Simulation summary

Crystal & Space group & System & Method & Remark & Result & measured \\
\hline
tetragonal ordered GaAs$_{0.8}$Sb$_{0.2}$ & I-4 & - & DSH & - & calculated widest DOS gap near the Fermi level E$_F$ 1.418 eV; calculated energy separation between the highest filled and lowest empty states 1.418 eV & - \\
hexagonal InGaO3 & P63/mmc & Br substituting for O (3-fold site), 1 in 18 & TASK & - & calculated widest DOS gap near the Fermi level E$_F$ 2.449 eV; calculated energy separation between the highest filled and lowest empty states 0.000 eV & undoped InGaO3 (β-Ga2O3 type, C2/m): band gap = 3.3 eV (approximate) \\
Cd7ZnSe5Te3 & P3m1 & neutral O interstitial, 48-atom cell & HISS & - & calculated widest DOS gap near the Fermi level E$_F$ 1.366 eV; calculated energy separation between the highest filled and lowest empty states 1.366 eV & - \\
trigonal Li$_2$H$_6$PtO$_6$ & P-3 & - & TM & - & calculated widest DOS gap near the Fermi level E$_F$ 2.778 eV; calculated energy separation between the highest filled and lowest empty states 2.778 eV & - \\
orthorhombic yttrium scandium indium nitride Y$_2$Sc$_3$InN$_6$ & Pmmm & germanium-for-indium substitution (Ge$_\text{In}$), 1 in 4 & BLYP & - & calculated widest DOS gap near the Fermi level E$_F$ 0.668 eV; calculated energy separation between the highest filled and lowest empty states 0.000 eV & - \\
triclinic Ga$_7$NP$_2$As$_4$ & P1 & - & r2SCAN & - & calculated widest DOS gap near the Fermi level E$_F$ 0.496 eV; calculated energy separation between the highest filled and lowest empty states 0.496 eV & - \\
ordered inverse spinel zinc orthotitanate & - & - & DD-r²SCANH & - & calculated widest DOS gap near the Fermi level E$_F$ 4.910 eV; calculated energy separation between the highest filled and lowest empty states 4.910 eV & Zn2TiO4 (cubic inverse spinel, Fd-3m): optical gap = 3.56 eV (direct Tauc plot, phase assigned within multiphase powder, diffuse reflectance Tauc plot) \\
orthorhombic calcium nitride CaN$_6$ & Fddd & arsenic-for-nitrogen substitution (As$_\text{N}$) (2-fold site), 1 in 36 & DD-r²SCANH & - & calculated widest DOS gap near the Fermi level E$_F$ 5.175 eV; calculated energy separation between the highest filled and lowest empty states 5.175 eV & - \\
Ba2F2BrI & P4mm & - & HSE06 & - & calculated widest DOS gap near the Fermi level E$_F$ 5.481 eV; calculated energy separation between the highest filled and lowest empty states 5.481 eV & - \\
monoclinic PbCd$_5$S$_2$Se$_4$ & Cm & neutral sulfur-site vacancy (V$_\text{S}$) (3-fold site), 36-atom cell & HSE06 & - & calculated widest DOS gap near the Fermi level E$_F$ 1.486 eV; calculated energy separation between the highest filled and lowest empty states 1.486 eV & - \\
orthorhombic Cu$_2$HgSiS$_2$Se$_2$ & Fmm2 & indium-for-silicon substitution (In$_\text{Si}$), 1 in 4 & HLE17 & - & calculated widest DOS gap near the Fermi level E$_F$ 0.869 eV; calculated energy separation between the highest filled and lowest empty states 0.000 eV & - \\
zinc bismuth fluoride ZnBi$_2$F$_{12}$ & - & oxygen-for-fluorine substitution (O$_\text{F}$) (site 2 of 6) in a sheet, 8.33% O & r²SCAN+D3(BJ) & - & calculated widest DOS gap near the Fermi level E$_F$ 4.640 eV; calculated energy separation between the highest filled and lowest empty states 1.815 eV & - \\
rhombohedral actinium rhodium hydride AcRhH$_6$ & R-3m & - & HSE06 & - & calculated widest DOS gap near the Fermi level E$_F$ 3.187 eV; calculated energy separation between the highest filled and lowest empty states 3.187 eV & - \\
tetragonal potassium sodium lithium telluride K$_2$NaLiTe$_2$ & P-4m2 & neutral antisite sodium on the lithium sublattice (Na$_\text{Li}$), 48-atom cell & DD-r²SCANH & - & calculated widest DOS gap near the Fermi level E$_F$ 4.050 eV; calculated energy separation between the highest filled and lowest empty states 4.050 eV & - \\
Y$_{2}$CrMnO$_{6}$ & P2$_{1}$/c & neutral manganese antisite on the yttrium site, 40-atom supercell & HSE06 & not the ground state; doubtful: the result may owe much to the strain of another method's geometry & calculated widest DOS gap near the Fermi level E$_F$ 0.495 eV; calculated energy separation between the highest filled and lowest empty states 0.472 eV & - \\
monoclinic Ge$_2$N$_2$O & Cm & zinc-for-germanium substitution (Zn$_\text{Ge}$), 1 in 12 & DD-r²SCANH & doubtful & calculated widest DOS gap near the Fermi level E$_F$ 2.959 eV & - \\
triclinic Ge$_{23}$Se & P1 & close pair & HSE06 & - & calculated widest DOS gap near the Fermi level E$_F$ 0.367 eV; calculated energy separation between the highest filled and lowest empty states 0.041 eV & - \\
rhombohedral rubidium scandium indium bromide Rb$_2$ScInBr$_6$ & R-3 & - & HSE03 & - & calculated widest DOS gap near the Fermi level E$_F$ 3.356 eV; calculated energy separation between the highest filled and lowest empty states 3.356 eV & - \\
YAP (yttrium orthoaluminate) & - & - & HSE06 & - & calculated widest DOS gap near the Fermi level E$_F$ 7.437 eV; calculated energy separation between the highest filled and lowest empty states 7.437 eV & - \\
cubic calcium metasilicate perovskite & Pm-3m & - & HISS+SOC & - & calculated widest DOS gap near the Fermi level E$_F$ 7.315 eV; calculated energy separation between the highest filled and lowest empty states 7.315 eV & - \\
monoclinic ordered AlP$_{0.8}$As$_{0.2}$ & Cm & neutral antisite phosphorus on the arsenic sublattice (P$_\text{As}$), 50-atom cell & HSE06 & - & calculated widest DOS gap near the Fermi level E$_F$ 2.202 eV; calculated energy separation between the highest filled and lowest empty states 2.202 eV & - \\
WMnAl₂O₈ & Cmmm, No. 65 & neutral oxygen vacancy (next to 1 Al, 1 Mn and 1 W), supercell size: 48 atoms & HSE06 & doubtful & calculated widest DOS gap near the Fermi level E$_F$ 1.425 eV & - \\
tetragonal Sr$_3$Sc$_2$O$_5$Te & P4/mmm & phosphorus-for-oxygen substitution (P$_\text{O}$) (4-fold site), 20% P & rSCAN & - & calculated widest DOS gap near the Fermi level E$_F$ 0.857 eV; calculated energy separation between the highest filled and lowest empty states 0.000 eV & - \\
trigonal lithium titanium nitride Li$_2$TiN$_2$ & P-3m1 & neutral oxygen interstitial (O$_\text{i}$), 45-atom cell & LDA (VWN) & - & calculated widest DOS gap near the Fermi level E$_F$ 0.838 eV; calculated energy separation between the highest filled and lowest empty states 0.000 eV & - \\